Calculated properties

Q: What does WC give for Ca2Cu2SiGe (space group No. 187) (in the Ca2Zn2SiGe lattice)?
A: The density of electronic states g(E) within roughly 0.2 eV on either side of the Fermi level is 0.783 states/eV per atom.